Calculated properties

r²SCAN+rVV10 gives the etch step *Al + *NH + HCl(g) + H2O(g) → *Al-Cl + *NH-H + H2O(g) (HCl splitting its H-Cl bond over Al and NH, with H2O as the proton's relay) on AlN(10-10), with one OH on each top Al and one H on each top N (0.93 nm² cell) (remark: the surface is metastable, as it has a lower form) a length of the new Al-Cl bond in the product of 2.30 Å and a length of the new N-H bond in the product of 1.03 Å.